Calculations on the (010) surface of CoNi5Zn6 [No. 65] (11.6 Å film) with r2SCAN yield a nearest-neighbor distance averaged over all atoms of 2.449 Å, a geometric slab thickness excluding atomic radii of 10.23 Å and a minimum distance between any two atoms of 2.407 Å. With r2SCAN, we obtain for the (101) surface of PtGaSi [No. 129] (10.1 Å film) a nearest-neighbor distance averaged over all atoms of 2.478 Å, a geometric slab thickness excluding atomic radii of 8.346 Å and a minimum distance between any two atoms of 2.418 Å. With r2SCAN+rVV10, we obtain for a 2D sheet of SnTe [No. 62] (3 layers) a nearest-neighbor distance averaged over all atoms of 2.921 Å, a vertical distance between the top and bottom atoms of 15.27 Å and a mean layer spacing of 6.142 Å. With r2SCAN, we obtain for the (10-11) surface of Au3AgSn3 [No. 148] (12.9 Å film) a nearest-neighbor distance averaged over all atoms of 2.741 Å, a geometric slab thickness excluding atomic radii of 11.42 Å and a minimum distance between any two atoms of 2.703 Å. Calculations on the (010) surface of CoNiAs [No. 62] (5.2 Å film) with r2SCAN yield a nearest-neighbor distance averaged over all atoms of 2.279 Å, a geometric slab thickness excluding atomic radii of 3.812 Å and a minimum distance between any two atoms of 2.228 Å. Calculations on the (10-11) surface of D019 Ti3Sn [No. 194] (6.9 Å film) with r2SCAN yield a nearest-neighbor distance averaged over all atoms of 2.706 Å, a geometric slab thickness excluding atomic radii of 5.822 Å and a minimum distance between any two atoms of 2.598 Å. Calculations on the (100) surface of Ba3Al2Sn2 [No. 71] (4.6 Å film) with r2SCAN yield a nearest-neighbor distance averaged over all atoms of 2.989 Å, a geometric slab thickness excluding atomic radii of 2.708 Å and a minimum distance between any two atoms of 2.496 Å. Calculations on the (11-20) surface of MoGeO2 [No. 166] (5.6 Å film) with r2SCAN yield a nearest-neighbor distance averaged over all atoms of 2.026 Å, a geometric slab thickness excluding atomic radii of 4.237 Å and a minimum distance between any two atoms of 1.967 Å. With PBEsol, we obtain for the (001) surface of PuPt [No. 63] (4.2 Å film) a nearest-neighbor distance averaged over all atoms of 2.774 Å, a geometric slab thickness excluding atomic radii of 2.106 Å and a minimum distance between any two atoms of 2.774 Å. With r2SCAN, we obtain for the (010) surface of LaSeO3F [No. 2] (13.4 Å film) a nearest-neighbor distance averaged over all atoms of 1.908 Å, a geometric slab thickness excluding atomic radii of 12.27 Å and a minimum distance between any two atoms of 1.691 Å. Calculations on the (10-10) surface of Ga3Al2SbN3As3 [P31m] (15.4 Å film) with r2SCAN yield a nearest-neighbor distance averaged over all atoms of 2.112 Å, a geometric slab thickness excluding atomic radii of 15.34 Å and a minimum distance between any two atoms of 1.868 Å. With HSE06, we obtain for the (100) surface of Cu2SiS3 [No. 36] (5.4 Å film) a nearest-neighbor distance averaged over all atoms of 2.159 Å, a geometric slab thickness excluding atomic radii of 3.665 Å and a minimum distance between any two atoms of 2.087 Å. With r2SCAN, we obtain for the (100) surface of Ti2Ta5 [No. 139] (4.9 Å film) a nearest-neighbor distance averaged over all atoms of 2.735 Å, a geometric slab thickness excluding atomic radii of 3.135 Å and a minimum distance between any two atoms of 2.716 Å. With r2SCAN, we obtain for the (001) surface of AuBiO2 [No. 11] (11.8 Å film) a nearest-neighbor distance averaged over all atoms of 2.057 Å, a geometric slab thickness excluding atomic radii of 9.643 Å and a minimum distance between any two atoms of 2.013 Å. Calculations on a (110) slab of Sr3Pd2Ge4 (about 8 Å thick (on the ordered crystal's own axes), with Pt for the outermost Pd) with PBEsol yield a nearest-neighbor distance averaged over all atoms of 2.623 Å, a vertical distance between the top and bottom atoms of 6.334 Å and a distance from a substituent to the closest unsubstituted atom of the slab of 2.393 Å. Calculations on the (110) surface of HfTiNbSi6 [No. 44] (4.6 Å film) with r2SCAN yield a nearest-neighbor distance averaged over all atoms of 2.520 Å, a geometric slab thickness excluding atomic radii of 2.621 Å and a minimum distance between any two atoms of 2.457 Å. With r2SCAN, we obtain for the (100) surface of RuIr2Cu2Al4 [No. 119] (8.1 Å film) a nearest-neighbor distance averaged over all atoms of 2.454 Å, a geometric slab thickness excluding atomic radii of 7.703 Å and a minimum distance between any two atoms of 2.374 Å. With r2SCAN, we obtain for the (110) surface of ordered SrMg0.5Zn0.5 [No. 225] (11.2 Å film) a nearest-neighbor distance averaged over all atoms of 3.293 Å, a geometric slab thickness excluding atomic radii of 8.782 Å and a minimum distance between any two atoms of 3.184 Å. Calculations on the (11-20) surface of ordered Cr2In0.5Al0.5C [No. 187] (7.2 Å film) with PBEsol yield a nearest-neighbor distance averaged over all atoms of 2.101 Å, a geometric slab thickness excluding atomic radii of 6.350 Å and a minimum distance between any two atoms of 1.876 Å. With HSE06, we obtain for the (100) surface of Sr2ScO3F [No. 129] (4.0 Å film) a nearest-neighbor distance averaged over all atoms of 2.164 Å, a geometric slab thickness excluding atomic radii of 2.430 Å and a minimum distance between any two atoms of 1.956 Å. Calculations on the (100) surface of PdTl2Br2Cl4 [No. 139] (10.4 Å film) with r2SCAN yield a nearest-neighbor distance averaged over all atoms of 2.585 Å, a geometric slab thickness excluding atomic radii of 10.25 Å and a minimum distance between any two atoms of 2.316 Å. With HSE06, we obtain for the (010) surface of ordered Mg0.4Cd0.4Hg0.2S [No. 8] (6.1 Å film) a nearest-neighbor distance averaged over all atoms of 2.432 Å, a geometric slab thickness excluding atomic radii of 4.494 Å and a minimum distance between any two atoms of 2.366 Å. Calculations on the (10-10) surface of Ti2Cu3Si [No. 194] (12.6 Å film) with PBEsol yield a nearest-neighbor distance averaged over all atoms of 2.491 Å, a geometric slab thickness excluding atomic radii of 11.26 Å and a minimum distance between any two atoms of 2.334 Å. With PBEsol, we obtain for the (11-20) surface of HgSbP [No. 156] (9.6 Å film) a nearest-neighbor distance averaged over all atoms of 2.573 Å, a geometric slab thickness excluding atomic radii of 8.089 Å and a minimum distance between any two atoms of 2.455 Å. Calculations on the (100) surface of Ti3Zr2C2N3 [No. 12] (4.5 Å film) with r2SCAN yield a nearest-neighbor distance averaged over all atoms of 2.013 Å, a geometric slab thickness excluding atomic radii of 3.281 Å and a minimum distance between any two atoms of 1.949 Å. With HSE06, we obtain for the (100) surface of Ca2RhF8 [No. 12] (9.0 Å film) a nearest-neighbor distance averaged over all atoms of 2.009 Å, a geometric slab thickness excluding atomic radii of 7.074 Å and a minimum distance between any two atoms of 1.827 Å. With r2SCAN, we obtain for the (110) surface of MnAuAg [No. 107] (7.1 Å film) a nearest-neighbor distance averaged over all atoms of 2.765 Å, a geometric slab thickness excluding atomic radii of 4.809 Å and a minimum distance between any two atoms of 2.744 Å. Calculations on the (001) surface of Ti4MoC4 [No. 87] (4.3 Å film) with r2SCAN yield a nearest-neighbor distance averaged over all atoms of 2.069 Å, a geometric slab thickness excluding atomic radii of 2.269 Å and a minimum distance between any two atoms of 2.056 Å. Calculations on the (100) surface of In3NSb2 [No. 119] (8.4 Å film) with r2SCAN yield a nearest-neighbor distance averaged over all atoms of 2.485 Å, a geometric slab thickness excluding atomic radii of 7.272 Å and a minimum distance between any two atoms of 2.122 Å. With HSE06, we obtain for the (100) surface of AlZrTaO6 [P42nm] (7.0 Å film) a nearest-neighbor distance averaged over all atoms of 1.887 Å, a geometric slab thickness excluding atomic radii of 6.812 Å and a minimum distance between any two atoms of 1.800 Å. With r2SCAN, we obtain for the (010) surface of Pb3S2Se [No. 11] (6.0 Å film) a nearest-neighbor distance averaged over all atoms of 2.697 Å, a geometric slab thickness excluding atomic radii of 2.892 Å and a minimum distance between any two atoms of 2.653 Å. Calculations on the (10-10) surface of MnHfSb2 [No. 164] (13.7 Å film) with PBEsol yield a nearest-neighbor distance averaged over all atoms of 2.719 Å, a geometric slab thickness excluding atomic radii of 12.83 Å and a minimum distance between any two atoms of 2.654 Å.